## ordered Sc0.8Ga0.2N (Immm), (001) facet, film thickness 7.8 Å
PBEsol results
computed smallest direct gap: 0.367 eV

## LiCl (lithium chloride), (110) slab, slab thickness of about 12 Å
MS-PBEl results
computed smallest direct gap: 4.570 eV

## SnPb4S5 (C2/m)
N12-SX results
computed smallest direct gap: 0.778 eV

## Ag6TeO6 (R-3), (11-20) surface, 10.3 Å film
HSE06 results
computed smallest direct gap: 1.552 eV